DFT results

According to r²SCAN+rVV10, LiLuO2 (R-3m) has a net magnetic moment of 0.00 μB/atom.
According to DFT-r2SCAN, NaBiBe4N4 (I422) has a net magnetic moment of 0.00 μB/atom.
At the DFT-PBE level, Zr2AgCd (Fm-3m) shows a net magnetic moment of 0.13 μB/atom.
At the DFT-r2SCAN level, RbCu3O2 (C2/c) shows a net magnetic moment of 0.00 μB/atom.
At the r²SCAN+rVV10 level, Zr2CSe MAX phase shows a net magnetic moment of 0.00 μB/atom.
According to DFT-r2SCAN, CaMgC (Pnma) has a net magnetic moment of 0.00 μB/atom.
According to r²SCAN+rVV10, Nb4Se (P42/m) has a net magnetic moment of 0.00 μB/atom.
At the r²SCAN+D4 level, C3H4O2Se (P21) shows a net magnetic moment of 0.00 μB/atom.